{"compound": "α-cristobalite SiO2(101) with surface densities of 2.4 × 10^14 cm⁻² OSiMe3 and 2.4 × 10^14 cm⁻² OH", "system": "etch step (*O)Si(CH3)3 + HF(g) + H2O(g) → (*O)SiF(CH3)2 + CH4(g) + H2O(g) (HF replacing CH3, with H2O as the proton's relay), 1.63 nm² surface cell", "method": "ωB97M-V//r²SCAN+rVV10", "remark": "r2SCAN+rVV10 missed its lab check on barriers; a higher saddle may lie on the way", "ΔE‡ relative to the adsorbed state [eV]": 2.53, "transition-state energy relative to the separated reactants [eV]": 1.20, "reverse reaction barrier with the products still adsorbed [eV]": 3.52}